First-principles data

When Ca1 Co1 O6 Ru1 [P312, #149] is calculated with r²SCAN+U, the mean Bader charge (Ca) is 1.68 e, the mean Bader charge (Co) is 1.59 e, the mean Bader charge (Ru) is 2.33 e and the mean Bader charge (O) is -0.93 e. When Mn11Pd21 [P4/mmm] is calculated with DFT (r2SCAN), the mean Bader charge (Mn) is 0.87 e and the mean Bader charge (Pd) is -0.46 e.